formula & symmetry & method & volume [Å³ per atom] \\
\hline
ordered Ta$_{0.5}$Nb$_{0.5}$P & Imm2, orthorhombic & DFT-r2SCAN & 15.8 \\